crystal, symmetry, system, method, result
ZnMgRb2F6, P4/mmm, -, HSE06@PBE, computed band gap 7.09 eV
PbLiOI, C2/m, "(010)-oriented surface, thickness t = 10.1 Å", GGA-PBE, ionization potential 5.70 eV
Al2PAs, R3m, "neutral Al vacancy (next to 3 As and 1 P), under +1% of biaxial strain in the (0001) plane ({111} on the underlying cubic axes), 64-atom cell, from the pure elements", GGA-PBEsol, formation energy 4.31 eV
LiP5, Pna21, -, PET-OMat-S (machine-learned potential), formation energy -0.21 eV per atom